compound	space group	theory	optical absorption per unit volume of a small spherical particle in water between 400 and 700 nm [μm²/μm³]	optical absorption per unit volume of a small spherical particle in water between 700 and 1350 nm [μm²/μm³]
Ta12V	R-3m	r²SCAN	11	3.3